| Compound | Space group | Case | Theory | Result | measured |
|---|---|---|---|---|---|
| LiLaMg₂ | No. 131 | - | r2SCAN with the coupling to phonons | γ (r2SCAN) 4.54 mJ/(mol K²) | - |
| kotulskite (palladium monotelluride) | No. 194 | - | DFT (r2SCAN) | E_form -0.35 eV per atom | formation enthalpy -0.195 eV/atom (298 K) |
| CdAs | No. 61 | - | r2SCAN+rVV10 | shear modulus 27 GPa; elastic modulus 70 GPa | - |
| BiHgO₂Cl | No. 62 | - | r2SCAN+rVV10 | shear modulus 10 GPa; elastic modulus 29 GPa | - |
| Li₃BiTe | No. 129 | - | r2SCAN+rVV10 | crystal density 5.07 g/cc; formation energy with respect to competing phases 42 meV per atom; cohesive energy 2.81 eV per atom; DOS(EF) 0.13 per eV per atom | - |
| BaNbF7 | P21/m | gap: HSE06, wavelength: 589, thickness: 500 | r2SCAN+rVV10 | computed Kane energy EP of the lowest direct interband transition 0.02 eV | - |
| K₂BC₃F | No. 25 | - | G₀W₀@r2SCAN | computed minimum direct band gap (G0W0+SOC) 1.43 eV; computed difference between the direct and fundamental band gaps (G0W0+SOC) 0.00 eV | - |
| Cs₂KGaOS₂ | No. 14 | (100) surface | DFT (r2SCAN) | surface formation energy 0.32 J m-2 | - |
| La₄Mg₂N₄S | No. 164 | - | r2SCAN+rVV10 | E_form -1.48 eV per atom | - |
| zinc blende SnGe | - | - | DFT (r2SCAN) | E_form 0.03 eV per atom | - |
| TiTe₅ | No. 63 | - | vdW-DF-cx | E_form -0.36 eV per atom | - |
| Hf₂O | No. 162 | - | DFT (r2SCAN) | r2SCAN resistivity of a square wire of width 8 nm at room temperature 36.2 μΩ·cm | - |
| Ir3GeTe | P4/nmm | - | r2SCAN+rVV10 | crystal density 13.55 g/cc; formation energy with respect to competing phases 249 meV per atom; cohesive energy 5.84 eV per atom; DOS(EF) 0.68 per eV per atom | - |
| CuAuGaAlTe₄ | No. 82 | temperature: 600, bands: hse06, carriers: holes, doping: 19 | AMSET without the carriers' screening of phonons (r2SCAN's bands fitted to HSE06's, with spin-orbit coupling) | μh (AMSET, 600 K) 74 cm² V⁻¹ s⁻¹; AMSET-calculated p-type mobility at 600 K along the axis with the second-highest mobility 71 cm² V⁻¹ s⁻¹; polar optical phonon (POP) fraction of intrinsic hole scattering at 600 K 92 %; 1/τ_POP (holes, pure crystal, 600 K) 45.1 per ps; hole drift mobility μ computed using AMSET at a carrier density of 10¹⁹ cm⁻³ and 600 K 57 cm² V⁻¹ s⁻¹; electrical conductivity σ computed with AMSET for 10¹⁹ cm⁻³ hole doping at 600 K 91 S/cm | - |
| TaCrB₂ | No. 38 | spin-orbit: if heavy | the Boltzmann equation for a metal (r2SCAN, scaled by Ziman's formula, with PBEsol's spin-orbit correction) | phonon-limited resistivity at 77 K from the Ziman formula (r2SCAN, including any spin-orbit correction) 2.93 μΩ·cm | - |
| PdPt₂P₆ | No. 14 | wavelength: 630, thickness: 600, diameter: 10, bias: 0.5, gap: HSE06, bands: semilocal | HSE06, with r2SCAN's spin-orbit correction | computed bandgap of the photodiode absorber 1.10 eV | - |
| BeSi₃B₂₁As₃ | No. 1 | - | r2SCAN+rVV10 | volume per atom 10.1 Å³/atom | - |
| ZnAl₂Zr₆N₉ | No. 160 | - | DFT (r2SCAN) | volume per atom 11.8 Å³/atom | - |
| Ba₂Zn₂BrF₇ | No. 11 | - | HSE06, on the structure from r2SCAN | HSE06 electronic dielectric constant 2.59 | - |
| YCu | Pm-3m | - | r2SCAN+rVV10 | net magnetic moment μ 0.00 Bohr magnetons per atom | - |
| Sc₄C₃ | No. 220 | - | strained cells' stresses (r2SCAN) | longitudinal modulus CL as entered in AMSET 212 GPa | - |
| KPb₂MgZnV₃O₁₂ | No. 9 | - | r2SCAN+U | bulk modulus B 85 GPa | - |
| Fe2Ga2AlN5 | I-4m2 | - | DFT (r2SCAN) | shear modulus 90 GPa; elastic modulus 234 GPa | - |
| CdInGeAsSeBr₂ | No. 156 | - | r2SCANh | E_form -0.66 eV per atom | - |
| Li₂Ga₃N₃H₂ | No. 160 | temperature: 300 | DFT (r2SCAN) | c-axis lattice thermal conductivity at room temperature from the Boltzmann transport equation with r2SCAN 1.80 W/m-K | - |
| TiW3O8 | P63mc | - | r2SCAN+U | computed smallest direct band-gap energy Eg,dir 1.42 eV; computed electronic band gap Eg with SOC included 1.30 eV | - |
| Zr₃B₄N | No. 166 | - | DFT (r2SCAN) | E_form -1.25 eV per atom | - |
| TlAl₃Te₅ | No. 198 | - | DFT (r2SCAN) | crystal density 5.24 g/cc; formation energy with respect to competing phases 68 meV per atom; cohesive energy 3.19 eV per atom | - |
| SbTe₄ | No. 11 | (101) surface | r2SCAN+rVV10 | surface formation energy 0.29 J m-2 | - |
| Lu₃InO₆ | No. 148 | wavelength: 193, thickness: 1200, diameter: 40, bias: 3, gap: HSE06, bands: semilocal | AMSET (on r2SCAN's bands) | electron mobility (μe) in the PD 128.6 cm² V⁻¹ s⁻¹; mobility μp of holes in the photodiode material 4.5 cm² V⁻¹ s⁻¹ | - |
| BaTlBi | No. 156 | - | r2SCAN+rVV10 | bulk modulus B 32 GPa | - |
| InAl₂Sb₃ | No. 44 | - | DD-r2SCANH with spin-orbit coupling | DD-r2SCANH minimum direct gap minus fundamental gap 0.07 eV | - |